## In2O3 with an amorphous structure, O atom (bonded to 4 In; 2.66 Å from the defect) at an O vacancy (charge +2; the missing O was bonded to 4 In; nearest metals In at 2.3 Å, In at 2.5 Å, In at 2.5 Å, In at 2.6 Å and In at 3.1 Å)
LAK on r²SCAN geometries results
remark: such values missed their lab check; a learned potential made the glass
quadrupole coupling C_Q of ¹⁷O: -3.12 MHz

## polar o-ZrO2 with 12.5% of the cations replaced by La and 3.12% of the O sites left vacant as compensation, (001) film at +2% biaxial strain, one quasi-random Zr28La4O62 cell, single domain, axis 1 the long one and 3 along the polarization as counted from fluorite
r2SCAN meta-GGA results
remark: not checked against measurements; the polar phase is strongly distorted
elastic constant C11: 178 GPa
elastic constant C22: 313 GPa
elastic constant C33: 313 GPa
elastic constant C23: 107 GPa
elastic constant C13: 55 GPa
elastic constant C12: 46 GPa